## low quartz (silicon(IV) oxide), carbon-for-oxygen substitution paired with a magnesium-for-silicon substitution, charge -1, spin 1/2, about C1 symmetry, nucleus: O with 2 Si at 1.59 to 1.63 Å, 2.87 Å from the atom with the most spin
DFT-HSE06 results
a_iso(¹⁷O): -19.1 MHz
¹⁷O anisotropic hfi parameter (A∥ − a)/2: -2.55 MHz
¹⁷O quadrupolar coupling constant CQ: -5.47 MHz
quadrupole asymmetry parameter: 0.09
N↑ − N↓ in the atom's Voronoi cell: 0.020 electrons
local s-channel spin population (PAW-sphere projection): 0.002 electrons

## an interstitial O2 molecule in amorphous In-Ga-Zn oxide (In:Ga:Zn = 4:1:1), at a site beside a void where it rests at charge 0 as a triplet O2 molecule, with O bonded to no metal, and O bonded to no metal
HSE06 (relaxed in HSE06) results
remark: a learned potential made the glass; not checked against measurements, and a related check on crystals missed; one site in one model
effective correlation energy U: 0.04 eV

## Cp/IrAl(110) (Al/Ir-terminated), 1.79 nm² cell
rev-vdW-DF2 results
remark: not checked against measurements; lies above a mixture of thinner and denser layers in rev-vdW-DF2
adlayer formation energy per adsorbate at 3.4/nm², with gaseous CH4 and H2 as reference states: 5.04 eV

## bixbyite In2O3 in Ia-3, Ge on In's site next to interstitial F, charge +1, spin 1/2, on the In site with 6 O at a mean 2.18 Å, about C1 symmetry, nucleus: Ge with 6 O at 1.86 to 2.00 Å, part of the defect, 1.89 Å from the atom with the most spin
DFT-HSE06 results
remark: a lower, rearranged state exists; the isotropic part lacks core polarization
germanium-73 hyperfine tensor eigenvalue closest to zero: 14.4 MHz
intermediate-magnitude principal value of the ⁷³Ge hyperfine tensor: 14.9 MHz
⁷³Ge principal hyperfine coupling constant (largest in magnitude): 15.9 MHz

## monoclinic HfO2 in P21/c, interstitial F, net spin 2 μB at charge +1 and 1 μB at charge 0, in a metastable form at charge 0
DFT-HSE06 results
remark: the same atoms are lower as another defect; the host also self-traps holes; such energies were too low in their lab check
optical ionization energy (vertical) for hole detrapping from charge +1: 2.14 eV

## free pair of neutral chromium and arsenic atoms, lowest electronic state found, relative to the separate atoms
scalar-relativistic LDA results
remark: not checked against measurements
interatomic potential energy U(r) at r = 1.2 Å: 39.42 eV
interatomic potential energy U(r) at r = 1.3 Å: 24.04 eV
interatomic potential energy U(r) at r = 1.4 Å: 14.04 eV
interatomic potential energy U(r) at r = 1.5 Å: 7.380 eV
interatomic potential energy U(r) at r = 1.6 Å: 3.062 eV
interatomic potential energy U(r) at r = 1.8 Å: -1.372 eV

## amorphous silicon oxycarbide with 9% C and no H (modelled as Si42C10O64), reaction Si-O + H2O → Si-OH + H-O of one molecule with one Si-O bond, at one 1.63 Å bond picked as typical, with the attacked Si bonded to 3 O and 1 C, and the leaving O to 2 Si at an angle of 139° to the bond
r2SCAN on r2SCAN+rVV10 geometries results
remark: barely checked against measurements; the glass is a bond-switching model; other bonds change too; probably about 0.2 eV too low, to judge by coupled cluster on molecules; the highest of 3 saddles; includes the molecule's move from another atom, where it may react more easily
activation barrier ΔE‡ referenced to the molecule's most stable precursor state at the bond: 1.50 eV

## interfacial H in the Cu(111)/Si3N4(0001) coincidence interface (beta polymorph of Si3N4), one solute atom per 0.50 nm², matched at 9:1 surface cells, rotated by 0°, Si3N4 strained by -0.3% and -0.3%
DFT-PBEsol results
remark: the same calculation in r2SCAN missed its lab check; an idealized interface, with no sites tried inside the Si3N4; the fracture surfaces are metastable; the conductor would break within itself first; includes a transfer of charge that parted faces wouldn't have
Rice-Wang strengthening energy per solute atom (positive = strengthening, negative = embrittling), solute remaining on the Si3N4 surface: -1.01 eV

## 3R-molybdenum(IV) sulfide, magnesium interstitial
DD-RSH-CAM results
remark: a lower state may be missing; a further charge may be stable; this method missed its lab check
maximum stable charge state: 2 e
lowest stable net charge: 0.00 e

## amorphous Ga-Zn oxide (Ga:Zn = 1:1), O vacancy (charge +1; the missing O was bonded to 4 Zn; nearest metals Zn at 1.9 Å, Zn at 1.9 Å, Zn at 2.1 Å, Zn at 2.8 Å and Ga at 3.3 Å)
DFT-r2SCAN results
remark: not checked against measurements; a learned potential made the glass; this form is never the stable one in HSE06
root-mean-square width of the entire electron spin resonance spectrum arising from indium, gallium and hydrogen hyperfine interactions: 2.7 mT
second-moment width √M2 of the full In, Ga and H ESR hyperfine envelope omitting the nucleus with the largest share of M2: 1.6 mT
participation ratio (PR) of the spin density as a fraction of a roughly 160-atom cell: 0.055

## polar orthorhombic (space group No. 29) HfO2 with Y on 6.25% of cation sites, compensating V_O on 1.56% and uncompensated V_O on 1.56% of O sites, stress-free, one quasi-random Hf30Y2O62 cell
DFT-HSE06 results
remark: not checked against measurements
orientationally averaged static dielectric constant, clamped cell: 21.0
mean optical dielectric constant: 4.50
long-axis (a) static dielectric constant, strain-clamped: 18.4
constant-strain static dielectric constant, b-axis component: 22.3
polar-axis (c) static dielectric constant, strain-clamped: 22.3

## Nb in Im-3m, Ru migration by the vacancy mechanism, on Nb's site, paired with a vacancy of Nb
optB86b-vdW on r2SCAN geometries results
remark: not checked against measurements
Em (3D): 1.68 eV
peak energy of the highest impurity–vacancy exchange step, measured from the most strongly bound impurity–vacancy pair: 1.68 eV
binding energy of the solute–vacancy pair (positive values mean binding): 0.21 eV

## formation of adsorbed EtCp and SiCl3 from adsorbed cyclo[C(CH2CH3)(SiCl3)CHCHCHCH] on silicon-terminated IrSi(011) (axis convention b < a < c)
rev-vdW-DF2 results
remark: this method missed its lab check; only an estimate, as no saddle converged
forward activation barrier from the adsorbed reactant: 1.97 eV
transition-state level on the energy profile, with the gas-phase reactant as zero: 0.11 eV

## a free-standing (001) film of 6 cation layers cut from polar orthorhombic (Pca21) Hf0.5Zr0.5O2, polar axis c, Hf and Zr in alternate planes, with 3 H2O taken up on each face per 26 Å² cell, faces named by its polarization as cut
LDA on r2SCAN+rVV10 geometries results
remark: not checked against measurements
relative energy of the parent bulk polymorph, referenced to bulk monoclinic P21/c: 43.9 meV per cation

## short-circuited Zr(0001)/wurtzite Al0.67Sc0.33N(0001)/Zr(0001) capacitor, 8 cation planes thick, ordered alloy with zigzag chains of the rarer cation, hcp Zr strained to fit the film, single domain
TASK on r2SCAN+rVV10 geometries results
remark: not checked against measurements; an interface reacted
out-of-plane E-field in the film (negative if depolarizing): 0.1 MV/cm

## an O vacancy in amorphous InGaZnO4 of low density (4.75 g/cm³), 168-atom sample no. 5
HISS + transition-state theory with r2SCAN prefactors results
remark: a learned potential made the glass; not checked against measurements; the highest saddle's energy is only estimated; corrected for the glass's own relaxation
Arrhenius activation energy of the defect diffusivity (q = +2, 100–400 °C): 1.57 eV
log10 of the pre-exponential factor of the diffusion coefficient in cm²/s, q = +2, from 100 to 400 °C: -1.3

## V_O near the a-Al2O3/a-InGaZnO4 interface, 2.5 Å into the amorphous InGaZnO4 from interface 2, total charge +2, reaction: H in the O vacancy + H on a nearby anion → the vacancy + H2
DFT-HSE06 results
remark: one path at one site in one model; an end point may not be fully relaxed; the reactants have a lower arrangement; not checked against measurements
barrier for the forward reaction: 1.11 eV
reaction energy (negative = exothermic): 0.38 eV

## gas-phase oxidative addition Rh(hfac)(CO) + NH3 → RhH(hfac)(NH2)(CO), hfac: hexafluoroacetylacetonate
ωB97M-V//ωB97X-D3(BJ) results
remark: this method missed its lab check on transition metals' reaction enthalpies
ΔrH(298 K): -31.4 kJ/mol
ΔGr at 1 bar and 100 °C: 26.5 kJ/mol
ΔGr at 1 bar and 200 °C: 42.1 kJ/mol
ΔGr at 1 bar and 300 °C: 57.4 kJ/mol
ΔGr at 1 bar and 400 °C: 72.6 kJ/mol

## sapphire (aluminium oxide), ruthenium-for-aluminum substitution, in its lowest form at each charge
DFT-HSE06 results
remark: not checked against measurements
lowest of the three principal elastic dipole components, charge -1, Fermi level pinned to the VBM (positive = lattice dilation): 7.4 eV
elastic dipole P_mid (intermediate eigenvalue, positive for outward expansion of the crystal), charge -1, EF = VBM: 15.6 eV
most positive principal value of the elastic dipole tensor for charge state -1, Fermi level pinned at the VBM (positive for an expansive defect): 15.6 eV

## the gas-phase dissociative ionization e⁻ + C2H5Cl → C2H5⁺ + Cl + 2 e⁻, parent molecule: chloroethane
r2SCAN-D4//ωB97X-D3(BJ) results
minimum energy thermochemically required for the reaction at 0 K: 11.70 eV

## gaseous TeF4, name: tellurium tetrafluoride
CCSD(T)//ωB97X-D3(BJ) results
remark: not checked against measurements
VIE: 12.82 eV
IE_ad: 12.22 eV
vertical first electron affinity: 0.79 eV
VDE (anion): 4.17 eV

## bare Cu(111), reaction AlMe2(OiPr) → AlMe(OiPr)* + Me* (AlMe2(OiPr) = isopropoxodimethylaluminium) at a full inhibitor layer of butanethiol (bound by BuSH → C4H9S* + ½ H2; 6.1 per nm²), 1.48 nm² cell, gas at 10 Pa
transition-state theory on optB88-vdW//r2SCAN+rVV10 results
remark: not checked against measurements; from a constrained structure, not a true saddle; the final products' energy is unknown; the inhibitors move aside, over an unknown barrier; with estimated vibrations
log10(r_net / s⁻¹) per site at 150 °C, competing reactions neglected: -53.3
log10(r_net / s⁻¹) per site at 250 °C, competing reactions neglected: -43.4
log10(r_net / s⁻¹) per site at 350 °C, competing reactions neglected: -36.7

## gas-phase abstraction Pt(CH3)2(cod) + Cl → Pt(cyclo[CH2CH2CHCHCH2CHCHCH])(CH3)2 + HCl, cod: 1,5-cyclooctadiene
r2SCAN-D4//ωB97X-D3(BJ) results
remark: the same calculation in ωB97M-V missed its lab check on transition metals' reaction enthalpies
ΔrH(298 K): -77.4 kJ/mol

## gas-phase dissociative electron attachment e⁻ + In(hfac) → In + hfac⁻, hfac: hexafluoroacetylacetonato
B2GP-PLYP-D3(BJ)//ωB97X-D3(BJ) results
remark: not checked against measurements
minimum energy thermochemically required for the reaction at 0 K: 0.33 eV

## amorphous In-Ga-Zn-O (In:Ga:Zn = 2:3:1), In atom (bonded to 5 O; 3.75 Å from the defect) at an O vacancy holding one H (charge -1; as H on metal; the missing O was bonded to 1 In and 2 Ga; nearest metals Ga at 2.0 Å, In at 2.1 Å, Ga at 2.2 Å, Ga at 2.6 Å and Ga at 3.4 Å)
DFT-r2SCAN results
remark: not checked against measurements; a learned potential made the glass; it may ionize in a larger cell; metals trap two of the electrons, and in HSE06 such forms are almost never as stable as charge +1; without the cell's charged background, about 0.2 eV higher per unit of positive charge; with the core hole its sign may differ
ΔEB(In 1s, initial state) with respect to the pristine-film In average: 0.14 eV
initial-state chemical shift of the In 1s XPS binding energy from the same atom's defect-free value: -0.06 eV

## β-trisilicon tetranitride in P63/m, zinc-for-silicon substitution, charge 0, spin 1, about Cs symmetry, nucleus: N with 2 Si at 1.66 to 1.67 Å and 1 Zn at 1.89 Å, 3.17 Å from the atom with the most spin, mean of 2 alike
DD-PBE0 on HSE06 geometries results
a_iso(¹⁴N): 1.60 MHz
¹⁴N anisotropic hyperfine constant b (A∥ = a + 2b): 1.00 MHz
¹⁴N nuclear quadrupole coupling constant: -1.53 MHz
N↑ − N↓ in the atom's Voronoi cell: 0.044 electrons

## 4H-carborundum in P63mc, fluorine-for-carbon substitution paired with the oxygen interstitial, 4H polytype, charge 0, spin 1/2, on the quasi-cubic site of C, about Cs symmetry, nucleus: Si with 4 C at 1.88 to 1.92 Å, 2.85 Å from the atom with the most spin, mean of 2 alike
DD-PBE0 on HSE06 geometries results
remark: probably depends on the cell's size; the isotropic part lacks core polarization
²⁹Si Fermi contact term: -29.3 MHz
A_dip(²⁹Si) (A∥ = A_iso + 2A_dip): -2.49 MHz

## Mo(110) slab with a p(2×1) array of O adatoms in threefold-coordinated hollows (½ monolayer), surface Mo atom (bonded to O and 10 Mo, and to C of the adsorbate; 1.1 Å below the adsorbate-free surface's top heavy atom; one of 2 alike) beside reacted AlMe2Cl (split into CH3AlCl (on Mo and O) and CH3 (on Mo)), coverage 0.89 per nm²
r2SCAN+rVV10 results
remark: other products may be lower
d_Mo-O: 2.23 Å
smallest bond length d(Mo–Mo): 2.59 Å
maximum bond distance r_max(Mo–Mo): 3.26 Å
Mo(surface)-C(adsorbate) bond distance: 2.66 Å

## monoclinic (P21/c) Hf0.5Zr0.5O2 with Ce on 12.5% of the cation sites, clamped to the polar phase's (001) plane at -2% biaxial strain, in its own lowest orientation, one quasi-random Hf14Zr14Ce4O64 cell
r2SCAN+rVV10 results
remark: the monoclinic phase is strongly distorted
mass density ρ: 7.981 g/cm3
effective polar-mode frequency: 326 cm^-1

## monoclinic zirconium oxide, fluorine interstitial, net spin 2 μB at charge +1 and 1 μB at charge 0, in a metastable form at charge +1
HISS results
remark: the same atoms are lower as another defect; the host itself traps this carrier about as well; this method missed its lab check
(+1/0) donor level above the valence band: 0.75 eV
(+1/0) donor level below the conduction band: 5.39 eV

## InGaZnO4 (R3m) with Ge on 25% of the Ga sites (3.1×10²¹ cm⁻³), crystal with Ga and Zn in separate layers, periodic array of neutral dopants, at the undoped r2SCAN lattice, no spin-orbit coupling
DFT-r2SCAN results
remark: not checked against measurements; the Fermi level is uncertain
EF − EC: 1.955 eV

## Si(110):H (1 H per top Si), etch step (*Si)(*SiH)SiH2 + H(g) → (*Si)SiH3 + *SiH• (H• breaking the Si-Si chain bond; once the site has reacted with 1 H2), 1.25 nm² cell
HSE06-D3(BJ)//r2SCAN+rVV10 results
remark: this method missed its lab check on barriers; no saddle was found; other bonds change too; semilocal DFT tends to lower or remove radicals' barriers
activation energy relative to the start of the reaction path: 1.36 eV